According to r2SCAN+rVV10, ZrO2 (polar orthorhombic Pca2₁) doped with Mn on 3.12% of the cation sublattice and charge-balanced by vacancies on 1.56% of O sites (stress-free, one SQS (Zr31MnO63), homogeneous switching, polar layers become spacers and spacers become polar) (remark: this method missed its lab check; real films switch at far lower fields) has a homogeneous-switching coercive field from the path's steepest slope, forward of 9.1 MV/cm and a backward-switching intrinsic E_c, from the steepest gradient of the energy–polarization path of 7.4 MV/cm.

According to r2SCAN+rVV10, polar orthorhombic (Pca21) Hf0.25Zr0.75O2 with Ce on 6.25% of the cation sites (stress-free, one Zr23Hf7Ce2O64 SQS, homogeneous ferroelectric reversal, oxygen shifting across the cation planes via the Pbcm phase) (remark: this method missed its lab check; real films switch at far lower fields) has a homogeneous-switching coercive field from the path's steepest slope, forward of 14.1 MV/cm and a backward-switching intrinsic E_c, from the steepest gradient of the energy–polarization path of 14.0 MV/cm.

At the LDA level, Hf0.5Zr0.5O2 (polar orthorhombic Pca2₁) doped with Mg on 3.12% of the cation sublattice and charge-balanced by vacancies on 1.56% of O sites (+3% biaxially strained (111) film, disorder represented by a single Zr16Hf15MgO63 SQS, concerted polarization flip via Pbcm as the oxygens pass between cations from one side of their plane to the other) (remark: the same calculation in r2SCAN+rVV10 missed its lab check; real films switch at far lower fields) shows a homogeneous-switching coercive field from the path's steepest slope, forward of 18.2 MV/cm and a backward-switching intrinsic E_c, from the steepest gradient of the energy–polarization path of 18.0 MV/cm.

At the r²SCAN level, Ta/N co-substituted polar orthorhombic Hf0.5Zr0.5O2, Ta at 3.12% of the cation sublattice and N at 1.56% of the anion sublattice (stress-free, one Zr16Hf15TaO63N SQS, homogeneous ferroelectric reversal, oxygen shifting across the cation planes via the Pbcm phase) (remark: the same calculation in r2SCAN+rVV10 missed its lab check; real films switch at far lower fields) shows a homogeneous-switching coercive field from the path's steepest slope, forward of 17.0 MV/cm and a backward-switching intrinsic E_c, from the steepest gradient of the energy–polarization path of 16.7 MV/cm.